Relaxed structures from a DFT study of Zn on Al's site at the Al core of the 30° Shockley partial in AlP (F-43m)

They can include metastable forms and reference structures, such as a clean host or a free molecule. Learned potentials proposed many of the starting structures, and made any amorphous part.

The defect in the dipole's cell (Al287P288Zn, charge -1), relaxed in r2SCAN:
576
Lattice="20.7067 -18.9869 0.9243 19.6401 18.9869 -0.847 0 0 15.4947" pbc="T T T"
P 12.063 9.067 -0.364
Al 14.313 9.855 -0.252
Al 27.749 9.878 -0.3
P 16.6 5.915 -0.202
P 23.326 5.916 -0.162
Al 18.839 6.701 -0.165
Al 25.551 6.712 -0.21
P 18.817 9.072 -0.182
P 25.524 9.075 -0.22
Al 21.055 9.863 -0.173
P 14.337 12.237 -0.234
Al 16.588 13.023 -0.157
Al 23.295 13.028 -0.166
P 21.168 2.755 -0.083
Al 23.389 3.548 -0.098
P 21.059 12.232 -0.142
P 16.64 15.397 -0.079
P 23.317 15.395 -0.091
Al 21.306 0.387 0.036
Al 18.891 16.203 -0.048
Al 12.554 -2.815 0.246
Al 25.932 -2.775 0.234
P 28.29 -6.718 0.377
Al 10.371 -6.079 0.446
P 30.552 -3.489 0.38
Al 30.535 -5.888 0.466
P 10.399 -3.761 0.451
P 8.107 -6.759 0.579
Al 5.904 -2.777 0.706
Al 32.821 -2.725 0.776
P 5.955 -0.406 0.91
Al 3.789 0.414 0.949
P 39.735 -0.407 1.013
P 32.978 -0.357 1.118
Al 37.531 0.399 1.057
P 4.081 2.777 1.168
Al 6.376 3.51 1.254
P 6.42 5.898 1.336
Al 33.306 3.618 1.405
P 33.351 5.977 1.459
Al 8.682 6.662 1.495
P 9.264 -0.614 1.622
P 11.031 2.697 1.596
P 31.075 2.925 1.574
P 13.215 5.907 1.643
Al 28.879 6.773 1.613
P 28.872 9.122 1.624
Al 10.939 9.881 1.552
Al 13.267 3.527 1.712
P 26.673 5.929 1.722
Al 15.46 6.696 1.721
P 15.448 9.073 1.695
Al 24.409 9.868 1.725
P 17.808 2.76 1.821
P 24.511 2.757 1.847
Al 20.037 3.547 1.842
Al 26.727 3.56 1.785
P 19.972 5.917 1.779
Al 22.204 6.706 1.774
P 22.176 9.075 1.76
Al 17.692 9.86 1.751
P 17.706 12.234 1.78
P 24.406 12.233 1.755
Al 19.948 13.027 1.802
P 28.992 -0.424 1.901
Al 11.38 0.352 1.922
P 19.988 15.398 1.878
Al 22.227 16.207 1.864
P 15.763 -0.404 1.979
P 22.42 -0.409 1.994
Al 17.967 0.393 1.965
Al 24.633 0.388 1.978
P 18.069 -16.215 2.112
Al 20.308 -15.414 2.085
P 20.329 -3.561 2.11
Al 15.864 -2.771 2.114
Al 22.559 -2.777 2.117
P 20.383 -13.041 2.163
Al 22.628 -12.254 2.177
Al 15.938 -12.232 2.221
P 22.651 -9.88 2.202
Al 18.174 -9.083 2.204
P 18.153 -6.715 2.19
P 24.889 -6.729 2.221
Al 20.385 -5.931 2.174
P 13.66 -3.585 2.192
P 27.089 -3.568 2.204
Al 29.326 -2.745 2.245
Al 31.052 0.648 2.158
P 15.942 -9.868 2.251
Al 24.899 -9.105 2.251
Al 13.688 -5.947 2.251
Al 27.133 -5.941 2.29
Al 9.257 -2.904 2.327
P 29.407 -9.926 2.38
Al 11.481 -9.129 2.367
P 11.483 -6.789 2.382
P 31.665 -6.709 2.43
Al 6.997 -5.96 2.533
Al 33.924 -5.946 2.618
P 7.009 -3.601 2.599
P 33.975 -3.567 2.694
Al 36.246 -2.786 2.792
Al 7.303 0.311 2.792
P 2.673 -0.405 2.853
Al 0.488 0.407 2.898
P 36.445 -0.416 2.986
Al 34.233 0.369 3.052
P 7.556 2.68 3.174
P 34.384 2.756 3.303
Al 32.239 6.767 3.415
Al 9.836 3.439 3.484
P 9.82 5.846 3.455
P 29.996 6.037 3.541
P 12.066 9.073 3.51
Al 30.031 3.691 3.553
Al 12.062 6.679 3.558
Al 14.317 9.859 3.622
Al 27.752 9.896 3.574
P 14.34 12.24 3.64
P 14.427 2.756 3.685
P 27.859 2.763 3.713
Al 16.661 3.546 3.739
P 16.602 5.919 3.673
P 23.328 5.92 3.713
Al 18.841 6.704 3.709
Al 25.553 6.72 3.661
P 18.82 9.076 3.691
P 25.528 9.084 3.654
Al 21.058 9.867 3.7
P 21.065 12.237 3.729
Al 16.591 13.024 3.72
Al 23.302 13.037 3.703
P 21.166 2.757 3.793
Al 23.388 3.55 3.774
P 16.646 15.399 3.803
P 23.337 15.404 3.771
Al 18.899 16.203 3.832
P 12.413 -0.42 3.927
P 19.078 -0.4 3.925
P 25.755 -0.408 3.936
Al 14.609 0.388 3.885
Al 21.296 0.389 3.917
Al 27.971 0.38 3.875
P 21.415 -16.208 4.011
Al 23.674 -15.415 4.03
Al 19.197 -2.768 4.036
Al 16.968 -15.419 4.066
P 17.038 -13.044 4.142
P 23.746 -13.04 4.112
Al 19.274 -12.25 4.109
P 19.29 -9.878 4.137
Al 21.529 -9.092 4.137
P 21.515 -6.719 4.118
Al 17.028 -5.923 4.127
Al 23.755 -5.938 4.144
P 16.975 -3.556 4.066
P 23.702 -3.567 4.073
Al 12.518 -2.785 4.11
Al 25.938 -2.773 4.11
Al 26.008 -12.278 4.185
P 26.035 -9.892 4.197
Al 14.824 -9.076 4.198
P 14.802 -6.713 4.192
P 28.297 -6.711 4.247
P 30.569 -3.469 4.241
P 12.597 -9.866 4.301
Al 28.287 -9.106 4.295
Al 10.348 -5.974 4.305
Al 30.541 -5.877 4.334
P 10.333 -3.631 4.285
P 8.109 -6.738 4.451
Al 5.931 -2.759 4.568
Al 32.864 -2.764 4.635
P 6.017 -0.39 4.685
Al 3.834 0.406 4.771
Al 31.13 0.651 4.767
P 39.752 -0.408 4.913
P 33.192 -0.433 5.025
Al 37.547 0.397 4.951
P 4.097 2.773 5.027
Al 6.396 3.496 5.102
P 6.428 5.891 5.194
Al 33.342 3.635 5.262
P 33.365 5.989 5.326
Al 8.687 6.663 5.363
Al 10.94 9.883 5.425
P 11.027 2.711 5.481
P 31.137 2.905 5.469
P 13.216 5.911 5.519
Al 28.882 6.785 5.49
P 28.871 9.138 5.503
P 9.12 -0.532 5.57
Al 13.257 3.531 5.593
Al 26.728 3.567 5.632
P 26.676 5.937 5.593
Al 15.46 6.699 5.596
Al 22.201 6.708 5.647
P 15.451 9.076 5.57
P 22.176 9.077 5.634
Al 17.696 9.862 5.625
Al 24.407 9.873 5.598
P 24.404 12.236 5.627
P 17.8 2.761 5.698
P 24.515 2.76 5.718
Al 20.031 3.547 5.716
P 19.97 5.917 5.654
P 17.714 12.237 5.655
Al 19.958 13.032 5.675
Al 22.259 16.213 5.734
P 29.209 -0.35 5.822
Al 11.218 0.347 5.832
Al 17.929 0.393 5.84
P 20.012 15.404 5.752
P 15.709 -0.394 5.86
P 22.427 -0.406 5.87
Al 24.643 0.392 5.853
P 18.076 -16.215 5.985
Al 20.316 -15.415 5.959
P 20.388 -13.041 6.037
Al 20.387 -5.927 6.047
P 20.331 -3.558 5.983
Al 15.832 -2.761 5.99
Al 22.562 -2.774 5.991
Al 22.633 -12.252 6.051
Al 15.951 -12.223 6.091
P 15.947 -9.86 6.123
P 22.658 -9.876 6.075
Al 18.179 -9.078 6.078
Al 24.906 -9.096 6.121
P 18.155 -6.71 6.063
P 24.903 -6.717 6.092
Al 13.667 -5.918 6.127
P 13.616 -3.554 6.071
P 27.124 -3.543 6.072
Al 29.365 -2.707 6.111
Al 11.464 -9.067 6.241
Al 27.15 -5.925 6.16
Al 9.203 -2.754 6.207
P 29.409 -9.924 6.252
P 11.442 -6.707 6.26
P 31.665 -6.706 6.301
Al 6.992 -5.947 6.404
Al 33.928 -5.957 6.499
P 7.001 -3.599 6.468
P 33.981 -3.58 6.579
Al 7.267 0.362 6.628
Al 36.251 -2.788 6.674
P 2.758 -0.399 6.723
Al 0.551 0.402 6.777
P 36.458 -0.416 6.891
Al 34.274 0.427 6.936
P 7.529 2.722 7.057
P 34.411 2.79 7.176
P 9.816 5.856 7.332
Al 32.242 6.774 7.274
Al 9.818 3.451 7.353
Al 30.01 3.66 7.392
P 30.008 6.009 7.407
Al 12.06 6.68 7.434
P 12.067 9.075 7.384
Al 27.75 9.913 7.45
P 16.598 5.918 7.549
Al 25.551 6.724 7.532
P 25.528 9.09 7.526
Al 14.319 9.856 7.498
P 14.345 12.236 7.519
P 14.415 2.756 7.564
P 27.838 2.789 7.584
Al 16.651 3.544 7.616
Al 23.387 3.554 7.643
P 23.327 5.923 7.585
Al 18.837 6.704 7.583
P 18.82 9.077 7.566
Al 21.059 9.87 7.574
P 21.07 12.242 7.606
Al 16.597 13.022 7.594
Al 23.309 13.042 7.58
Al 28.01 0.43 7.708
P 21.165 2.758 7.664
P 16.657 15.397 7.678
P 23.353 15.412 7.654
Al 18.913 16.202 7.704
P 12.328 -0.399 7.838
P 19.071 -0.4 7.786
P 25.805 -0.401 7.796
Al 14.546 0.388 7.78
Al 21.29 0.389 7.783
P 21.431 -16.21 7.882
Al 17 -15.407 7.943
Al 23.689 -15.422 7.894
P 16.965 -3.555 7.93
P 23.717 -3.559 7.943
Al 19.189 -2.767 7.904
P 17.049 -13.035 8.014
P 23.754 -13.045 7.983
Al 26.013 -12.277 8.044
Al 19.284 -12.245 7.982
P 19.298 -9.873 8.009
Al 21.536 -9.087 8.009
P 21.523 -6.715 7.988
Al 17.023 -5.921 7.995
Al 23.764 -5.933 8.015
Al 12.472 -2.758 8.003
Al 25.957 -2.771 7.977
P 26.036 -9.891 8.065
Al 14.822 -9.071 8.065
P 14.795 -6.709 8.054
P 28.296 -6.712 8.12
P 30.559 -3.482 8.118
P 12.59 -9.855 8.155
Al 28.287 -9.107 8.167
Al 10.312 -5.882 8.202
Al 30.541 -5.89 8.21
P 10.254 -3.515 8.207
P 8.1 -6.72 8.329
Al 5.956 -2.767 8.445
Al 32.84 -2.791 8.505
P 6.129 -0.398 8.583
Al 3.918 0.399 8.662
P 33.097 -0.411 8.828
P 39.784 -0.409 8.781
Al 37.581 0.402 8.829
P 4.099 2.773 8.904
Al 6.376 3.539 8.973
Al 33.368 3.64 9.138
P 6.422 5.921 9.068
P 33.359 5.989 9.191
Al 8.686 6.67 9.24
Al 31.111 0.644 9.26
P 31.123 2.933 9.344
Al 10.941 9.883 9.301
P 10.997 2.696 9.355
P 13.208 5.901 9.396
Al 28.883 6.778 9.354
P 15.447 9.072 9.447
P 28.872 9.131 9.367
Al 13.238 3.516 9.469
Al 26.715 3.575 9.52
P 19.968 5.917 9.527
P 26.673 5.941 9.464
Al 15.453 6.693 9.472
Al 22.2 6.71 9.52
P 22.176 9.078 9.508
Al 17.693 9.86 9.501
Al 24.408 9.875 9.472
P 17.713 12.236 9.531
P 24.407 12.24 9.506
P 17.798 2.759 9.57
P 24.509 2.759 9.585
Al 20.028 3.547 9.587
Al 19.957 13.031 9.551
P 20.012 15.404 9.63
Al 22.259 16.214 9.612
P 15.715 -0.4 9.718
P 22.438 -0.406 9.725
P 29.116 -0.389 9.731
Al 17.93 0.391 9.702
Al 24.656 0.393 9.712
Al 20.331 -15.415 9.833
P 20.334 -3.558 9.847
Al 11.191 0.343 9.803
P 18.09 -16.211 9.865
P 20.394 -13.041 9.91
Al 22.639 -12.254 9.922
P 22.66 -9.878 9.948
Al 18.179 -9.079 9.947
P 18.156 -6.712 9.927
Al 20.389 -5.928 9.916
P 13.612 -3.562 9.932
Al 15.828 -2.766 9.857
Al 22.566 -2.775 9.859
Al 15.952 -12.225 9.963
P 15.947 -9.863 9.988
Al 24.907 -9.099 9.993
P 24.902 -6.72 9.966
Al 13.666 -5.923 9.995
Al 27.147 -5.932 10.037
P 27.118 -3.549 9.952
Al 29.37 -2.764 10.014
P 29.409 -9.919 10.128
Al 11.463 -9.069 10.1
P 11.439 -6.708 10.111
P 31.665 -6.707 10.179
Al 6.996 -5.942 10.289
Al 9.224 -2.744 10.255
Al 33.926 -5.951 10.37
P 7.011 -3.59 10.366
P 33.973 -3.571 10.45
Al 36.245 -2.788 10.541
P 2.773 -0.396 10.592
Al 7.226 0.39 10.581
P 36.426 -0.412 10.729
Al 0.558 0.399 10.651
P 9.306 -0.502 10.832
Al 34.235 0.426 10.823
P 7.489 2.755 10.925
P 34.398 2.792 11.058
Al 32.243 6.763 11.148
Al 9.79 3.437 11.226
P 9.81 5.847 11.209
Al 29.99 3.67 11.326
P 30.002 6.014 11.273
Al 12.053 6.673 11.309
P 12.064 9.069 11.259
Al 27.751 9.893 11.321
P 14.417 2.742 11.436
P 16.597 5.913 11.422
Al 25.549 6.722 11.406
P 18.818 9.073 11.44
P 25.525 9.086 11.399
Al 14.313 9.859 11.373
Al 21.056 9.865 11.448
P 14.336 12.243 11.395
P 21.164 2.756 11.532
P 27.822 2.782 11.46
Al 16.65 3.541 11.49
Al 23.383 3.552 11.515
P 23.325 5.92 11.456
Al 18.836 6.701 11.457
P 21.065 12.236 11.48
Al 16.589 13.026 11.467
Al 23.302 13.036 11.456
P 23.339 15.406 11.535
P 19.084 -0.403 11.642
Al 21.298 0.387 11.641
P 16.641 15.402 11.552
Al 18.898 16.204 11.575
P 12.431 -0.426 11.745
P 25.772 -0.409 11.669
Al 14.62 0.374 11.671
Al 27.972 0.424 11.67
P 21.432 -16.212 11.762
Al 16.992 -15.408 11.817
Al 23.688 -15.423 11.772
P 16.976 -3.562 11.79
P 23.708 -3.565 11.815
Al 19.197 -2.77 11.77
P 17.045 -13.036 11.887
P 23.752 -13.046 11.858
Al 26.008 -12.271 11.925
Al 19.282 -12.247 11.854
P 19.294 -9.875 11.88
P 26.033 -9.887 11.943
Al 14.825 -9.082 11.933
Al 21.534 -9.09 11.881
P 14.803 -6.721 11.915
P 21.518 -6.718 11.86
Al 17.028 -5.927 11.862
Al 23.758 -5.939 11.889
Al 12.515 -2.784 11.892
Al 25.946 -2.776 11.86
P 12.595 -9.871 12.008
Al 28.285 -9.107 12.043
P 28.293 -6.714 11.998
P 30.561 -3.488 12.01
Al 10.347 -5.974 12.099
Al 30.538 -5.89 12.089
P 10.326 -3.632 12.142
P 8.107 -6.741 12.204
Al 5.936 -2.77 12.326
Al 32.844 -2.751 12.384
P 6.059 -0.397 12.5
P 39.744 -0.404 12.639
Al 3.865 0.403 12.567
P 33.059 -0.4 12.681
Al 37.528 0.396 12.699
P 4.086 2.776 12.789
Al 6.362 3.543 12.857
Al 33.323 3.645 13.023
P 6.416 5.923 12.951
P 33.36 5.996 13.068
Al 8.681 6.668 13.113
Zn 31.08 0.641 13.193
P 10.974 2.652 13.225
P 31.113 2.928 13.215
Al 28.881 6.767 13.232
P 28.872 9.117 13.24
Al 10.939 9.881 13.174
Al 13.229 3.487 13.338
P 13.198 5.878 13.267
P 26.668 5.938 13.336
Al 15.445 6.682 13.344
P 15.442 9.062 13.318
Al 24.405 9.862 13.347
P 17.811 2.759 13.441
Al 26.703 3.573 13.398
P 19.971 5.916 13.4
Al 22.202 6.704 13.395
P 22.173 9.072 13.382
Al 17.688 9.854 13.373
P 17.706 12.23 13.401
P 24.398 12.225 13.38
Al 19.949 13.026 13.423
P 24.497 2.756 13.458
Al 20.038 3.547 13.461
P 19.995 15.399 13.499
Al 22.236 16.21 13.485
P 15.794 -0.412 13.591
P 22.413 -0.412 13.596
P 29.095 -0.402 13.602
Al 11.166 0.292 13.644
Al 17.986 0.393 13.577
Al 24.622 0.387 13.583
P 18.074 -16.217 13.74
Al 20.317 -15.418 13.707
P 20.329 -3.562 13.72
Al 15.867 -2.778 13.731
Al 22.559 -2.779 13.732
P 20.385 -13.044 13.784
Al 22.632 -12.257 13.796
Al 15.949 -12.223 13.838
P 22.653 -9.882 13.823
Al 18.177 -9.08 13.82
P 18.154 -6.713 13.802
P 24.892 -6.728 13.842
Al 20.386 -5.93 13.79
P 13.664 -3.595 13.803
P 27.1 -3.565 13.828
P 15.946 -9.862 13.863
Al 24.901 -9.105 13.872
Al 13.692 -5.955 13.868
Al 27.136 -5.94 13.913
Al 29.339 -2.74 13.885
P 29.407 -9.921 14.003
Al 11.482 -9.136 13.973
P 11.486 -6.797 13.982
P 31.663 -6.71 14.054
Al 9.218 -2.907 14.131
Al 6.988 -5.976 14.159
Al 33.918 -5.938 14.248
P 6.98 -3.623 14.242
P 33.956 -3.556 14.336
Al 36.227 -2.779 14.417
P 2.713 -0.4 14.47
Al 0.514 0.403 14.515
Al 7.091 0.386 14.507
P 36.372 -0.402 14.615
Al 34.152 0.417 14.682
P 9.195 -0.606 14.812
P 7.494 2.734 14.803
P 34.378 2.784 14.93
Al 32.238 6.747 15.032
Al 9.803 3.438 15.101
P 9.809 5.844 15.08
Al 29.987 3.662 15.15
P 29.993 6.013 15.156
Al 12.055 6.672 15.179
P 14.431 2.745 15.302
P 27.813 2.778 15.325
Al 16.663 3.544 15.357
P 12.504 -0.45 15.519
P 19.094 -0.403 15.537
P 25.725 -0.411 15.537
Al 14.672 0.381 15.501
Al 27.923 0.41 15.462
P 21.419 -16.211 15.636
Al 16.969 -15.414 15.69
Al 23.675 -15.417 15.653
P 23.746 -13.043 15.734
Al 19.273 -12.249 15.728
P 21.511 -6.721 15.736
Al 17.034 -5.931 15.743
P 16.987 -3.565 15.678
P 23.696 -3.569 15.691
Al 19.205 -2.771 15.651
P 17.036 -13.04 15.763
Al 26.005 -12.278 15.81
P 19.288 -9.877 15.756
P 26.031 -9.894 15.822
Al 14.826 -9.09 15.814
Al 21.527 -9.093 15.756
P 14.811 -6.729 15.803
Al 23.751 -5.941 15.764
P 12.6 -9.889 15.904
Al 28.283 -9.11 15.918
